Computed values

At the HSE06 level, CaAl2As2O7 (R-3c) shows a theoretical min. direct gap of 5.71 eV and a theoretical E<sub>gap</sub> with SO coupling of 5.57 eV. According to HSE06, AgZnGaSe3 (Cm) has a theoretical min. direct gap of 1.18 eV.